| crystal | system | functional | remark | result |
|---|---|---|---|---|
| Zr vacancy on Al-terminated D023 Al3Zr(103) | most stable termination, unreconstructed | DFT (PBEsol) | not checked against measurements; its lowest form is Al vacancy plus Al on Zr's site; this ideal face wouldn't be stable in equilibrium | ΔE_f^eff vs. stoichiometric bulk at 300 °C 0.52 eV |
| water-induced Si–O bond scission in aqueous Si(OH)F2-OSiH3 (a molecular model of SiO2) | in neat water with 3 additional explicit waters, associative route | ωB97M-V/SMD//B3LYP-D4 | this method missed its lab check | free energy of the Si–O bond-breaking transition state TS4 relative to the isolated reactants at 25 °C 41.1 kJ mol⁻¹; Gibbs energy ΔG of the post-reactive complex relative to the reactants at infinite separation (25 °C) 18.8 kJ mol⁻¹ |
| PH3⁺ + HfCl4 + 2e⁻ fragmentation channel of gas-phase HfCl4(PH3) under electron impact | - | r2SCAN-D4//ωB97X-D3(BJ) | not checked against measurements | minimum energy thermochemically required for the reaction at 0 K 10.06 eV |
| reaction Rh(C2H4)2Cp(g) + 9 O2(g) → Rh(s) + 9 CO2(g) + 13/2 H2(g) | - | ωB97M-V with measured sublimation enthalpies | this method missed its lab check | reaction enthalpy ΔH at T = 298 K -38.38 eV |
| H-terminated Si(001)-(2×1) except at the reaction site | reaction SiHCl3(g) → SiHCl2* + Cl* (dissociative adsorption) at the two atoms of one dimer (bare Ge and bare Ge), 2.36 nm² slab cell | rev-vdW-DF2//r2SCAN+rVV10 | not checked against measurements | binding energy before reaction (negative if bound) -0.39 eV; ΔE_rxn from the separated reactants to the product -1.48 eV |
| amorphous form of InGaZnO4 | Zn atom (bonded to 4 O; 3.68 Å from the defect) at interstitial H (charge +1; as a hydroxyl; nearest metals Ga at 2.4 Å, In at 2.5 Å, In at 2.7 Å, In at 2.9 Å and In at 3.0 Å) | HSE06 on r2SCAN geometries | such values missed their lab check; a learned potential made the glass | C_Q(⁶⁷Zn) 34.8 MHz |
| α-cristobalite SiO2(101) surface with 4.9 single silanol groups/nm² | reaction O-H* + SiMeCl3 → O-SiMeCl2* + HCl (first ligand exchange), periodic cell with a 1.63 nm² cross section | HSE06-D3(BJ)//r2SCAN+rVV10 | - | calculated thin-slab E_g including surface states prior to reaction 7.75 eV; ε_HOMO of the starting slab relative to the vacuum level -9.20 eV; E_LUMO − E_vac of the slab before reaction -1.44 eV; calculated thin-slab band gap including surface states after the reaction and removal of any gaseous product 7.69 eV; vacuum-referenced highest occupied level of the reacted slab once any volatile product has desorbed -8.98 eV; lowest unoccupied energy level of the product slab with respect to vacuum, without any gaseous by-product -1.29 eV |
| gas-phase dissociation SiF4(py)⁻ → SiF4⁻ + pyridine | py: pyridine | ωB97M-V//ωB97X-D3(BJ) | not checked against measurements | dissociation energy at 0 K 1.74 eV |